First-principles data

Formula & Space group & Method & Intrinsic resistivity at 300 K [uOhm cm] \\
\hline
CdPdCa & No. 62 & r2SCAN & 11.0 \\
ThHg2 & P63/mmc & PBEsol+SOC & 74.0 \\
InPtSc & No. 189 & r2SCAN & 51.0 \\
In$_2$Cu & No. 225 & r2SCAN & 4.9 \\